Within MACE-MPA-0 (machine-learned potential), ordered Mg0.5Hg1.5SO (P3m1) (remark: doubtful: the cell and its end members may not have kept one structure) is found to have a mixing energy relative to MgHg3O4 and MgHg3S4 in the P3m1 structure of 67.54 meV per atom.
MgHg3S3O (P3m1) was studied in PW91 (remark: doubtful: it includes the strain energy of another functional's geometry), where its mixing energy relative to MgHg3O4 and MgHg3S4 in the P3m1 structure equals 9.271 meV per atom.
Within PW91, MgHg3SO3 (P3m1) (remark: doubtful: it includes the strain energy of another functional's geometry) is found to have a mixing energy relative to MgHg3O4 and MgHg3S4 in the P3m1 structure of 124.0 meV per atom.